DFT results

compound & space group & case & functional & lattice constant a [Å] & density [g/cm³] & mean distance to the nearest neighbour [Å] & shortest distance from Br to its first shell of neighbours [Å] & longest distance from Br to its first shell of neighbours [Å] & change in volume [%] & experimental value \\
\hline
γ-CuBr & F-43m & at 0.5 GPa & HSE & 5.718 & 5.097 & 2.476 & 2.476 & 2.476 & -1.293 & CuBr (F-43m) at ambient pressure: density = 5.1 g/cm³; CuBr (sphalerite, F-43m) at ambient pressure: a = 5.691 Å (298 K) \\